{"formula": "Ra3SrO4", "sg": "Cmmm", "xc": "PET-MAD-S 1.6+D3(BJ) (machine-learned potential)", "volume per atom [A^3/atom]": 21.6}
{"formula": "Al3RhIr2", "sg": "Cmmm", "xc": "GGA-PBEsol", "volume per atom [A^3/atom]": 13.3}
{"formula": "Al2Ga2TeSe5", "sg": "P1", "xc": "HSE", "volume per atom [A^3/atom]": 27.0}
{"formula": "Au2YSi2", "sg": "I4/mmm", "xc": "r²SCAN+SOC", "volume per atom [A^3/atom]": 18.3}